isolated system of one neutral helium atom and one neutral magnesium atom, screened-to-unscreened ratio of the internuclear potential, for the lowest state found; scalar-relativistic r2SCAN (remark: not checked against measurements); screening function (1.2 Å apart) 0.0175; screening function (1.3 Å apart) 0.0135; screening function (1.4 Å apart) 0.0108; screening function (1.5 Å apart) 0.00881; screening function (1.6 Å apart) 0.00739; screening function (1.8 Å apart) 0.00546
isolated system of one neutral niobium atom and one neutral antimony atom, screened-to-unscreened ratio of the internuclear potential, for the lowest state found; scalar-relativistic r2SCAN (remark: not checked against measurements); screening function (0.35 Å apart) 0.0961; screening function (0.4 Å apart) 0.0753; screening function (0.45 Å apart) 0.0606; screening function (0.5 Å apart) 0.0500; screening function (0.6 Å apart) 0.0346; screening function (0.7 Å apart) 0.0236
an isolated pair of neutral Sn and Hg atoms, lowest electronic state found, the interaction energy over the bare nuclei's repulsion; scalar-relativistic r2SCAN (remark: not checked against measurements); screening function (0.9 Å apart) 0.00823; screening function (1 Å apart) 0.00584; screening function (1.1 Å apart) 0.00419; screening function (1.2 Å apart) 0.00299; screening function (1.3 Å apart) 0.00211; screening function (1.4 Å apart) 0.00147
isolated system of one neutral argon atom and one neutral nickel atom, screened-to-unscreened ratio of the internuclear potential, for the lowest state found; scalar-relativistic r2SCAN (remark: not checked against measurements); screening function (0.5 Å apart) 0.0667; screening function (0.6 Å apart) 0.0436; screening function (0.7 Å apart) 0.0277; screening function (0.8 Å apart) 0.0182; screening function (0.9 Å apart) 0.0124; screening function (1 Å apart) 0.00865
isolated neutral Si–Si diatomic system, screened-to-unscreened ratio of the internuclear potential, for the lowest state found; scalar-relativistic r2SCAN (remark: not checked against measurements); screening function (0.125 Å apart) 0.444; screening function (0.15 Å apart) 0.392; screening function (0.2 Å apart) 0.306; screening function (0.25 Å apart) 0.240; screening function (0.3 Å apart) 0.193; screening function (0.35 Å apart) 0.159
isolated system of one neutral potassium atom and one neutral tantalum atom, screened-to-unscreened ratio of the internuclear potential, for the lowest state found; scalar-relativistic r2SCAN (remark: not checked against measurements; lacks spin-orbit coupling, which matters here); screening function (1.6 Å apart) 0.00100; screening function (1.8 Å apart) 0.000504; screening function (2 Å apart) 0.000255; screening function (2.2 Å apart) 0.000117; screening function (2.4 Å apart) 1.85e-05; screening function (2.6 Å apart) -4.87e-05
isolated system of one neutral sulfur atom and one neutral copper atom, screened-to-unscreened ratio of the internuclear potential, for the lowest state found; scalar-relativistic r2SCAN (remark: not checked against measurements); screening function (0.2 Å apart) 0.264; screening function (0.25 Å apart) 0.206; screening function (0.3 Å apart) 0.161; screening function (0.35 Å apart) 0.126; screening function (0.4 Å apart) 0.0998; screening function (0.45 Å apart) 0.0808
an isolated pair of neutral Kr and Sb atoms, lowest electronic state found, the interaction energy over the bare nuclei's repulsion; scalar-relativistic r2SCAN (remark: not checked against measurements); screening function (1.3 Å apart) 0.00358; screening function (1.4 Å apart) 0.00269; screening function (1.5 Å apart) 0.00201; screening function (1.6 Å apart) 0.00150; screening function (1.8 Å apart) 0.000838; screening function (2 Å apart) 0.000479
an isolated pair of neutral H and C atoms, lowest electronic state found, the interaction energy over the bare nuclei's repulsion; scalar-relativistic r2SCAN (remark: not checked against measurements); screening function (0.05 Å apart) 0.772; screening function (0.07 Å apart) 0.703; screening function (0.1 Å apart) 0.620; screening function (0.125 Å apart) 0.564; screening function (0.15 Å apart) 0.518; screening function (0.2 Å apart) 0.440
an isolated pair of neutral Ti and Pb atoms, lowest electronic state found, the interaction energy over the bare nuclei's repulsion; scalar-relativistic r2SCAN (remark: not checked against measurements; r2SCAN's free Ti atom has a configuration that isn't the lowest in CCSD(T); lacks spin-orbit coupling, which matters here); screening function (1.6 Å apart) 0.00104; screening function (1.8 Å apart) 0.000476; screening function (2 Å apart) 0.000166; screening function (2.2 Å apart) -1.46e-05; screening function (2.4 Å apart) -0.000119
isolated system of one neutral krypton atom and one neutral tungsten atom, screened-to-unscreened ratio of the internuclear potential, for the lowest state found; scalar-relativistic r2SCAN (remark: not checked against measurements; lacks spin-orbit coupling, which matters here); screening function (3 Å apart) 7.54e-06; screening function (3.25 Å apart) 1.64e-06
isolated neutral Cu–Cu diatomic system, screened-to-unscreened ratio of the internuclear potential, for the lowest state found; scalar-relativistic r2SCAN (remark: not checked against measurements); screening function (1.2 Å apart) 0.00316; screening function (1.3 Å apart) 0.00202; screening function (1.4 Å apart) 0.00123; screening function (1.5 Å apart) 0.000684; screening function (1.6 Å apart) 0.000304; screening function (1.8 Å apart) -0.000138
isolated system of one neutral scandium atom and one neutral niobium atom, screened-to-unscreened ratio of the internuclear potential, for the lowest state found; scalar-relativistic r2SCAN (remark: not checked against measurements); screening function (0.25 Å apart) 0.183; screening function (0.3 Å apart) 0.145; screening function (0.35 Å apart) 0.116; screening function (0.4 Å apart) 0.0917; screening function (0.45 Å apart) 0.0738; screening function (0.5 Å apart) 0.0604
isolated system of one neutral potassium atom and one neutral mercury atom, screened-to-unscreened ratio of the internuclear potential, for the lowest state found; scalar-relativistic r2SCAN (remark: not checked against measurements); screening function (1.3 Å apart) 0.00307; screening function (1.4 Å apart) 0.00229; screening function (1.5 Å apart) 0.00172; screening function (1.6 Å apart) 0.00131; screening function (1.8 Å apart) 0.000772; screening function (2 Å apart) 0.000469
isolated system of one neutral argon atom and one neutral manganese atom, screened-to-unscreened ratio of the internuclear potential, for the lowest state found; scalar-relativistic r2SCAN (remark: not checked against measurements); screening function (3 Å apart) 8.52e-05; screening function (3.25 Å apart) 5.14e-05; screening function (3.5 Å apart) 2.8e-05
an isolated pair of neutral In and Tl atoms, lowest electronic state found, the interaction energy over the bare nuclei's repulsion; scalar-relativistic r2SCAN (remark: not checked against measurements; lacks spin-orbit coupling, which matters here); screening function (2 Å apart) 0.000127; screening function (2.2 Å apart) 2.57e-05; screening function (2.4 Å apart) -2.5e-05; screening function (2.6 Å apart) -4.83e-05
an isolated pair of neutral Cr and Te atoms, lowest electronic state found, the interaction energy over the bare nuclei's repulsion; scalar-relativistic r2SCAN (remark: not checked against measurements); screening function (0.3 Å apart) 0.133; screening function (0.35 Å apart) 0.105; screening function (0.4 Å apart) 0.0841; screening function (0.45 Å apart) 0.0686; screening function (0.5 Å apart) 0.0559; screening function (0.6 Å apart) 0.0363
isolated system of one neutral titanium atom and one neutral mercury atom, screened-to-unscreened ratio of the internuclear potential, for the lowest state found; scalar-relativistic r2SCAN (remark: not checked against measurements; r2SCAN's free Ti atom has a configuration that isn't the lowest in CCSD(T)); screening function (1 Å apart) 0.00672; screening function (1.1 Å apart) 0.00480; screening function (1.2 Å apart) 0.00345; screening function (1.3 Å apart) 0.00251; screening function (1.4 Å apart) 0.00184; screening function (1.5 Å apart) 0.00134
isolated system of one neutral magnesium atom and one neutral potassium atom, screened-to-unscreened ratio of the internuclear potential, for the lowest state found; scalar-relativistic r2SCAN (remark: not checked against measurements); screening function (1.5 Å apart) 0.00593; screening function (1.6 Å apart) 0.00469; screening function (1.8 Å apart) 0.00312; screening function (2 Å apart) 0.00221; screening function (2.2 Å apart) 0.00160; screening function (2.4 Å apart) 0.00116
isolated system of one neutral helium atom and one neutral antimony atom, screened-to-unscreened ratio of the internuclear potential, for the lowest state found; scalar-relativistic r2SCAN (remark: not checked against measurements); screening function (1.4 Å apart) 0.00491; screening function (1.5 Å apart) 0.00395; screening function (1.6 Å apart) 0.00334; screening function (1.8 Å apart) 0.00272; screening function (2 Å apart) 0.00194; screening function (2.2 Å apart) 0.00124
an isolated pair of neutral Mo and Hg atoms, lowest electronic state found, the interaction energy over the bare nuclei's repulsion; scalar-relativistic r2SCAN (remark: not checked against measurements); screening function (2.6 Å apart) -5.04e-06; screening function (2.8 Å apart) -1.66e-05
an isolated pair of neutral Ge and Rb atoms, lowest electronic state found, the interaction energy over the bare nuclei's repulsion; scalar-relativistic r2SCAN (remark: not checked against measurements); screening function (0.3 Å apart) 0.135; screening function (0.35 Å apart) 0.106; screening function (0.4 Å apart) 0.0845; screening function (0.45 Å apart) 0.0678; screening function (0.5 Å apart) 0.0552; screening function (0.6 Å apart) 0.0377
an isolated pair of neutral Ga and As atoms, lowest electronic state found, the interaction energy over the bare nuclei's repulsion; scalar-relativistic r2SCAN (remark: not checked against measurements); screening function (0.6 Å apart) 0.0366; screening function (0.7 Å apart) 0.0251; screening function (0.8 Å apart) 0.0162; screening function (0.9 Å apart) 0.0105; screening function (1 Å apart) 0.00697; screening function (1.1 Å apart) 0.00472
isolated system of one neutral germanium atom and one neutral palladium atom, screened-to-unscreened ratio of the internuclear potential, for the lowest state found; scalar-relativistic r2SCAN (remark: not checked against measurements); screening function (0.3 Å apart) 0.130; screening function (0.35 Å apart) 0.101; screening function (0.4 Å apart) 0.0805; screening function (0.45 Å apart) 0.0654; screening function (0.5 Å apart) 0.0519; screening function (0.6 Å apart) 0.0330